AgCuI₂ [P4̄m2] by r²SCAN with spin-orbit coupling → r2SCAN VBM valley splitting 0.000 meV
Tl₄O [P3̄m1], wavelength: 633, thickness: 10 by r²SCAN, for the best-conducting or the mean polarisation → energy of the lowest-lying plasmon mode for the most conducting or the mean polarization 10.69 eV
Fe2RhPd [I4/mmm] by r²SCAN → maximum magnetic moment on an individual atom 3.39 μB, saturation magnetic polarisation Js 0.00 T, abs((N_↑ − N_↓)/(N_↑ + N_↓)) at EF 0.0 %, energy gain of the FM state over the most stable alternative spin configuration -43 meV per magnetic atom
Pb(OH)Cl [P63mc] by r²SCAN → theoretical band gap 3.58 eV